c-In2O3, point defect Mo(In), q = +2, S = 1/2, 6-fold coordinated In site with a mean O–In distance of 2.19 Å, approximate C2 symmetry | hybrid DFT (HSE06) | net spin magnetization summed over all In sites 0.03 electrons | net spin magnetization summed over all Mo sites 0.81 electrons | net spin magnetization summed over all O sites 0.15 electrons
zinc-blende InP (space group F-43m), Si on P's site, charge 0, spin 1/2, about Cs symmetry | DD-PBE0 on HSE06 geometries (remark: sensitive to the k-mesh) | net spin magnetization summed over all In sites 0.13 electrons | net spin magnetization summed over all P sites 0.65 electrons | net spin magnetization summed over all Si sites 0.22 electrons